DFT results

compound; space group; case; theory; result
KNbS2; P63/mmc; at 600 K; r2SCAN; "median heat-carrier speed in the least thermally conductive direction 1.9 km/s; median relaxation time of heat-carrying phonons along the lowest-κ direction 6.7 ps"
WMo2Se4S2; P3m1; -; HSE06 + spin-orbit coupling; "intrinsic σ/τ along the a axis at 600 K 0.00016 ×10¹⁸ per Ω m s; intrinsic σ/τ along the a axis at 900 K 0.011 ×10¹⁸ per Ω m s"